First-principles data

With MACE-MPA-0+D3(BJ) (machine-learned potential), we obtain for Cd$_3$LiO$_4$Rb (space group Cm, No. 8) a bulk modulus B of 66 GPa.
Calculations on Al$_2$AuCuSe$_4$ (space group I$\bar{4}$, No. 82) with WC yield a bulk modulus B of 70 GPa.
With PET-OMat-S (machine-learned potential), we obtain for Pt$_2$Si$_2$Zr (space group P4/nmm, No. 129) a bulk modulus B of 177 GPa.
With DFT-PBEsol, we obtain for Mn2Rh3Ge (space group Cmmm) a bulk modulus B of 210 GPa.
With DFT-r2SCAN, we obtain for CoAuSn4 (space group P4/mmm) a bulk modulus B of 87 GPa.
With DFT-PBEsol, we obtain for 3C-CGe a bulk modulus B of 191 GPa.
With DFT-PBEsol, we obtain for Cs2Na2SeTe (space group P4mm) a bulk modulus B of 18 GPa.
Calculations on Ag$_6$Au$_2$Mn (space group C2/m, No. 12) with SevenNet-l3i5 (machine-learned potential) yield a bulk modulus B of 102 GPa.
Calculations on Be$_5$MnTe$_6$ (space group Cm, No. 8) with DFT-r2SCAN yield a bulk modulus B of 55 GPa.
With EAM (force field), we obtain for Pd4Pt2CoAl2 (space group Cm) (remark: doubtful: it relaxed to a cell whose proportions differ from the given one's by over 8%) a bulk modulus B of 200 GPa.
With MACE-MPA-0 (machine-learned potential), we obtain for MoPd$_2$Pt$_{12}$V (space group I4/mmm, No. 139) a bulk modulus B of 243 GPa.
Calculations on ordered Ta$_{0.5}$Nb$_{0.5}$W$_2$ (space group P$\bar{1}$, No. 2) with PET-OMAD-S (machine-learned potential) yield a bulk modulus B of 247 GPa.